First-principles data

formula, symmetry, case, functional, result
ordered In2Sn0.5Si0.5O5, Amm2, -, SevenNet-0+D3(BJ) (machine-learned potential), enthalpy of formation -1.8 eV/atom
La3RuAl2O9, P4/mmm, -, DFT (PBEsol), DOS near EF (about ±0.4 eV) 0.184 states/eV per atom; spin polarization near EF -5.41 %
BiSbSe3, -, sheet, hybrid DFT (HSE06), theoretical band gap 1.2 eV
WTe2, -, "sheet, -0.8% uniaxial strain in its plane, at right angles to a shortest lattice vector", DFT (PBEsol), frequency of the lowest Γ-point optical mode (negative values denote imaginary frequencies) 122.1 cm⁻¹